Computed values

Ba2Mg6Ge3 (#189) was studied in DFT-r2SCAN, where its enthalpy of formation equals -0.4 eV per atom.
Within r2SCAN+U shifted to the HSE06 gap, CoTiTeO6 (#163) is found to have a refractive index perpendicular to the c axis at 589 nm of 2.27 and a refractive index n in the crystallographic c direction at λ = 589 nm of 2.09.
Within DFT-r2SCAN, HfTi2Ni2Pd2As4 (#6) is found to have a V/N of 16 Å³/atom.
Within DFT-r2SCAN, Ca2Rh3Au (#166) is found to have a bulk elastic modulus of 122 GPa.